Calculated properties

At the DFT (r2SCAN) level, an O atom (bonded to 2 Ga and 1 Zn; to 3 Ga and 1 Zn without the defect; 2.10 Å from the defect) at an O vacancy (charge 0; the missing O was bonded to 1 In, 1 Ga and 2 Zn; nearest metals In at 1.9 Å, Zn at 2.0 Å, Zn at 2.2 Å, Ga at 2.3 Å and Zn at 3.6 Å) in amorphous InGaZnO<sub>4</sub> with a low mass density of 5.53 g cm⁻³ (remark: such values missed their lab check; a learned potential made the glass) shows a quadrupole coupling C_Q of ¹⁷O of 3.89 MHz and a field-gradient asymmetry η of 0.44.